Relaxed structures from a DFT study of the aqueous cleavage of the Hf-O bond of Hf(OSiH3)2(OH)-OSiH3 (a cluster model of a silicate of Hf) by HF with H3O⁺; 3 further explicit waters, its parts already together

They can include metastable forms and fragments. Learned potentials proposed many of the starting structures.

The reactants' complex (1 F, 20 H, 1 Hf, 8 O and 3 Si atoms, charge +1, singlet), relaxed in B3LYP-D4 in a continuum of water:
33
pbc="F F F"
O -1.019 2.008 -0.984
Hf 0.052 0.088 -0.401
O 0.686 -0.068 -2.265
Si 1.127 0.07 -3.827
O 1.455 1.233 0.396
Si 2.265 2.172 1.455
O 0.773 -1.707 0.244
Si 2.151 -2.595 0.094
F -3.013 -1.633 1.302
O -1.15 -3.057 1.548
O -1.913 -0.863 -1.047
O -1.136 0.365 1.506
O -1.642 3.026 1.445
H -1.323 2.539 -0.204
H 0.43 1.218 -4.467
H 0.78 -1.166 -4.575
H 2.594 0.29 -3.934
H 3.435 2.804 0.792
H 2.751 1.366 2.605
H 1.38 3.249 1.978
H 2.012 -3.845 0.881
H 2.393 -2.945 -1.33
H 3.32 -1.831 0.6
H -2.18 -2.325 1.459
H -0.885 -3.153 2.478
H -1.769 1.951 -1.598
H -0.412 -2.558 1.092
H -2.491 -1.202 -0.325
H -1.876 -1.552 -1.73
H -1.925 -0.205 1.623
H -1.414 1.302 1.666
H -2.494 3.436 1.667
H -0.964 3.588 1.856

The products' complex (1 F, 20 H, 1 Hf, 8 O and 3 Si atoms, charge +1, singlet), relaxed in B3LYP-D4 in a continuum of water:
33
pbc="F F F"
O 1.867 0.569 0.427
Hf 0.7 -0.292 -1.269
O -0.52 1.259 -1.132
Si -1.232 2.723 -1.067
O -0.29 -1.445 -2.545
Si -1.288 -2.514 -3.265
O -1.445 0.278 2.169
Si -3.032 0.764 2.061
F 1.98 0.5 -2.561
O 3.714 -1.301 1.139
O -0.319 -1.356 0.424
O 2.187 -1.993 -0.971
O 0.593 2.027 2.308
H 1.434 1.122 1.128
H -0.411 3.735 -1.783
H -2.578 2.677 -1.695
H -1.388 3.164 0.345
H -2.025 -3.309 -2.246
H -0.516 -3.453 -4.122
H -2.28 -1.807 -4.117
H -3.855 -0.337 2.612
H -3.413 0.999 0.647
H -3.232 2.008 2.841
H -0.736 0.969 2.258
H 4.662 -1.116 1.041
H 2.57 0.019 0.85
H 3.632 -1.815 1.959
H -0.771 -0.784 1.113
H -0.92 -2.091 0.221
H 2.857 -1.892 -0.246
H 2.651 -2.34 -1.75
H 1.032 2.096 3.172
H 0.372 2.938 2.054

An intermediate (1 F, 20 H, 1 Hf, 8 O and 3 Si atoms, charge +1, singlet), relaxed in B3LYP-D4 in a continuum of water:
33
pbc="F F F"
O 0.456 -0.616 2.016
Hf 0.776 -1.194 -0.121
O -1.004 -2.061 -0.065
Si -2.616 -2.248 -0.227
O 1.095 -1.247 -2.08
Si 1.683 -1.401 -3.594
O -0.153 0.801 -0.577
Si -0.551 1.438 -2.088
F 1.906 -2.728 0.41
O -0.667 2.32 1.455
O 2.588 0.16 0.143
O -1.96 0.298 2.787
O 1.902 1.686 2.226
H -0.466 -0.398 2.315
H -3.032 -3.584 0.274
H -3.018 -2.128 -1.653
H -3.344 -1.209 0.551
H 2.881 -0.541 -3.781
H 2.068 -2.812 -3.86
H 0.655 -0.996 -4.588
H 0.682 1.687 -2.862
H -1.265 2.707 -1.826
H -1.425 0.477 -2.79
H 1.023 0.12 2.349
H -1.253 1.757 2.015
H -1.161 3.132 1.261
H 3.467 -0.247 0.201
H -0.359 1.401 0.221
H 2.519 0.822 0.883
H -2.168 0.294 3.735
H -2.745 -0.068 2.346
H 2.406 2.186 2.886
H 1.082 2.194 2.035

An intermediate (1 F, 20 H, 1 Hf, 8 O and 3 Si atoms, charge +1, singlet), relaxed in B3LYP-D4 in a continuum of water:
33
pbc="F F F"
O 2.098 0.02 0.455
Hf 0.351 -1.307 0.06
O -0.626 0.606 -0.617
Si -1.831 0.839 -1.767
O -0.326 -0.963 1.889
Si -1.211 -0.28 3.077
O -1.205 -2.182 -0.804
Si -2.446 -3.056 -1.397
F 1.415 -2.931 0.46
O 1.946 1.805 2.454
O 2.873 0.933 -1.986
O 1.297 -1.245 -2.007
O -0.098 2.654 0.815
H 2.506 0.489 -0.313
H -1.409 0.172 -3.015
H -1.963 2.3 -1.962
H -3.109 0.269 -1.286
H -0.335 0.511 3.983
H -1.89 -1.329 3.88
H -2.244 0.628 2.512
H -2.79 -2.604 -2.771
H -3.649 -2.9 -0.537
H -2.089 -4.499 -1.45
H 1.697 1.482 3.335
H 2.714 2.382 2.593
H 2.078 0.65 1.224
H 1.874 -0.467 -2.223
H 3.789 0.911 -2.305
H 2.507 1.776 -2.298
H 0.745 -1.43 -2.784
H -0.401 1.421 -0.027
H 0.604 2.43 1.471
H -0.871 2.916 1.339

An intermediate (1 F, 20 H, 1 Hf, 8 O and 3 Si atoms, charge +1, singlet), relaxed in B3LYP-D4 in a continuum of water:
33
pbc="F F F"
O -0.124 -0.183 2.14
Hf 0.634 -1.174 0.241
O -1.109 -2.139 0.199
Si -2.717 -2.265 -0.034
O 1.463 -1.909 -1.412
Si 2.394 -2.226 -2.71
O -0.145 0.462 -0.876
Si -0.52 0.542 -2.478
F 1.622 -2.39 1.491
O -0.628 2.491 0.462
O 2.345 0.279 0.601
O 1.66 2.648 1.752
O -2.413 1.271 1.98
H -1.003 0.274 2.146
H -3.351 -0.918 -0.08
H -3.344 -3.036 1.073
H -3.01 -2.963 -1.314
H 1.553 -2.414 -3.922
H 3.343 -1.111 -2.968
H 3.183 -3.469 -2.492
H -1.299 1.782 -2.725
H -1.338 -0.629 -2.884
H 0.705 0.574 -3.316
H 0.487 0.393 2.626
H -1.36 2.193 1.079
H 0.199 2.641 1.017
H 3.164 -0.058 0.999
H -0.412 1.627 -0.132
H 2.159 1.156 1.027
H 2.211 3.422 1.552
H 1.614 2.606 2.722
H -3.137 0.879 1.461
H -2.826 1.647 2.774
